Simulation summary

Ni₃Co₃FeMn in #99, (001) biaxial strain, ε = +3.6% / SCAN / density of states within about 0.2 eV of the Fermi energy: 0.642 states/eV per atom / spin polarisation in the vicinity of the Fermi level: -55.35 % / highest spin magnetic moment among all atomic sites: 3.447 μB
MoMnGe in P-62m / WC / density of states within about 0.2 eV of the Fermi energy: 0.663 states/eV per atom / spin polarisation in the vicinity of the Fermi level: 14.30 % / highest spin magnetic moment among all atomic sites: 1.475 μB
Sn₄CuPt₃Ba₂ in #115, +3% axial strain in the [001] direction / r²SCAN+SOC / density of states within about 0.2 eV of the Fermi energy: 0.486 states/eV per atom
Pt2VTeSe5 in Cm / PBEsol+SOC / density of states within about 0.2 eV of the Fermi energy: 0.334 states/eV per atom / highest spin magnetic moment among all atomic sites: 0.876 μB / maximum on-site orbital magnetic moment (absolute value): 0.008 μB
Ag₅Au in #12, 16 GPa / r²SCAN / density of states within about 0.2 eV of the Fermi energy: 0.226 states/eV per atom
Ga₄AlAsBi₄ in #44 / PBEsol / density of states within about 0.2 eV of the Fermi energy: 0.089 states/eV per atom
CsCl-type RhIn in Pm-3m, -1.5% biaxial strain in the (001) plane / WC / density of states within about 0.2 eV of the Fermi energy: 0.403 states/eV per atom / ⟨vF⟩: 5.231 10⁵ m/s / mean in-plane normal stress in the tension-positive convention: 0.660 GPa
GaCo₃Mg₂ in #166 / r²SCAN / density of states within about 0.2 eV of the Fermi energy: 0.330 states/eV per atom / spin polarisation in the vicinity of the Fermi level: -22.13 % / Voigt–Reuss–Hill shear modulus: 67.98 GPa / Hill-averaged Young's modulus: 170.8 GPa / elastic stiffness coefficient c11: 225.2 GPa / elastic stiffness coefficient c12: 77.42 GPa
L10 NiFe in #123, 8 GPa / PBEsol / density of states within about 0.2 eV of the Fermi energy: 0.634 states/eV per atom / ⟨vF⟩: 4.452 10⁵ m/s / spin polarisation in the vicinity of the Fermi level: -18.62 % / highest spin magnetic moment among all atomic sites: 2.426 μB; vs observed: Fe0.5Ni0.5 (alloy, Fm-3m) at ambient pressure: ordered moment = 2.54 μB (single crystal, for Fe, 300 K, disordered, neutron scattering)
HfCuF₆ in #166, constrained to the MnHfF₆ lattice / vdW-DF-cx / density of states within about 0.2 eV of the Fermi energy: 0.856 states/eV per atom
Ni₅Au in #12, 16 GPa / HSEsol / density of states within about 0.2 eV of the Fermi energy: 0.253 states/eV per atom / spin polarisation in the vicinity of the Fermi level: -22.17 % / highest spin magnetic moment among all atomic sites: 1.089 μB
Zn₂Os₂LaC in #123 / r²SCAN / density of states within about 0.2 eV of the Fermi energy: 0.531 states/eV per atom / Voigt–Reuss–Hill shear modulus: 100.2 GPa / Hill-averaged Young's modulus: 252.6 GPa / elastic stiffness coefficient c11: 394.3 GPa / elastic stiffness coefficient c12: 110.6 GPa / elastic stiffness coefficient c13: 91.85 GPa
Ni2Al3 in I4/mmm / r²SCAN+rVV10 / density of states within about 0.2 eV of the Fermi energy: 0.248 states/eV per atom
InRhCe in #189, (0001) biaxial strain, ε = +1.5% / r²SCAN / density of states within about 0.2 eV of the Fermi energy: 1.275 states/eV per atom / E(ε) − E(0): 2.949 meV/atom / mean in-plane normal stress in the tension-positive convention: 1.665 GPa
Pt₆TiNb in #123, constrained to the NbCrPt₆ lattice / PBEsol / density of states within about 0.2 eV of the Fermi energy: 1.090 states/eV per atom
Al₂CuIr in #67, -0.8% axial strain in the [010] direction / rMS-RPBEl / density of states within about 0.2 eV of the Fermi energy: 0.082 states/eV per atom
MgLa2Zn3 in P4/mmm / AM05 / density of states within about 0.2 eV of the Fermi energy: 0.829 states/eV per atom
Sc4ZrCd5 in P4/mmm / TM (remark: doubtful: the cell isn't fully relaxed) / density of states within about 0.2 eV of the Fermi energy: 0.987 states/eV per atom
NiRu₂Ge₂ in #107 / v2-sregTM (remark: doubtful: the average over energy may be far from the value at the Fermi level itself, and can even change the other way) / density of states within about 0.2 eV of the Fermi energy: 0.876 states/eV per atom
GaMn₄C₂As in #187, 1.5 GPa / LDA / density of states within about 0.2 eV of the Fermi energy: 0.677 states/eV per atom / spin polarisation in the vicinity of the Fermi level: -21.45 % / highest spin magnetic moment among all atomic sites: 1.660 μB
Al₂CuRh₃ in #156 / r²SCAN / density of states within about 0.2 eV of the Fermi energy: 0.492 states/eV per atom / Voigt–Reuss–Hill shear modulus: 86.51 GPa / Hill-averaged Young's modulus: 225.2 GPa / elastic stiffness coefficient c11: 331.3 GPa / elastic stiffness coefficient c12: 114.0 GPa / elastic stiffness coefficient c13: 110.9 GPa
Fe₆Si in #166, NSP calculation / PBEsol+SOC / density of states within about 0.2 eV of the Fermi energy: 2.714 states/eV per atom
AlCo₆Ni in #123 / HSE06 / density of states within about 0.2 eV of the Fermi energy: 0.239 states/eV per atom / spin polarisation in the vicinity of the Fermi level: 3.40 % / highest spin magnetic moment among all atomic sites: 2.094 μB
Nb3Ru4In in R-3m / r²SCAN / density of states within about 0.2 eV of the Fermi energy: 0.999 states/eV per atom
A15 Nb3Si in Pm-3n, -1.5% biaxial strain in the (001) plane / HSE06 / density of states within about 0.2 eV of the Fermi energy: 0.737 states/eV per atom
AgCo₈ in #139 / r²SCAN / density of states within about 0.2 eV of the Fermi energy: 0.941 states/eV per atom / spin polarisation in the vicinity of the Fermi level: -74.33 % / highest spin magnetic moment among all atomic sites: 1.966 μB
Pd₂Co₇ in #189 / PBEsol / density of states within about 0.2 eV of the Fermi energy: 0.943 states/eV per atom / spin polarisation in the vicinity of the Fermi level: -67.20 % / Voigt–Reuss–Hill shear modulus: 56.73 GPa / Hill-averaged Young's modulus: 156.6 GPa / elastic stiffness coefficient c11: 318.2 GPa / elastic stiffness coefficient c12: 213.8 GPa
Nb7Cr in I4/mmm / HSEsol / density of states within about 0.2 eV of the Fermi energy: 1.046 states/eV per atom
Ge₃SiC₂ in #8 / PBEsol / density of states within about 0.2 eV of the Fermi energy: 0.113 states/eV per atom
CrZr₆Sb₂ in #189, -1.5% axial strain in the [11̄00] direction / MVS / density of states within about 0.2 eV of the Fermi energy: 0.835 states/eV per atom
ZnPb₂NSb in #11 / PBEsol (remark: doubtful) / density of states within about 0.2 eV of the Fermi energy: 0.343 states/eV per atom
Pd₃Pt₂Fe₃ in #115 / LDA / density of states within about 0.2 eV of the Fermi energy: 0.976 states/eV per atom / spin polarisation in the vicinity of the Fermi level: -47.43 % / highest spin magnetic moment among all atomic sites: 2.998 μB